Computed values

| Crystal | System | Functional | Remark | Thermodynamic charge-state transition energy (-1/-2) from the valence band top of In0.5Ga0.5As [eV] |
|---|---|---|---|---|
| Ga dangling bond (backed by two As and one O) with Ge in place of the Ga near the interface of Al2O3 on cation-terminated In0.5Ga0.5As(001) | interface 2: In0.5Ga0.5As(001)/Al2O3, lower In0.5Ga0.5As face, cation termination, 0.3 Å into In0.5Ga0.5As | TASK | one site in one model; a metastable level in HSE06; the defect moves or rebonds away from this site; the same calculation in HSE06 missed its lab check | 0.82 |